Ca5Ga6O14 in Cmc21 / PBE0 / ε∞: 3.06 / minimum optical phonon frequency at q = 0: 60 cm⁻¹ / maximum phonon frequency ω_max at Γ (with NAC): 808 cm⁻¹
monoclinic Na₂Ti₆O₁₃ in C2/m / r2SCANh / ε∞: 4.49 / minimum optical phonon frequency at q = 0: 59 cm⁻¹ / maximum phonon frequency ω_max at Γ (with NAC): 1024 cm⁻¹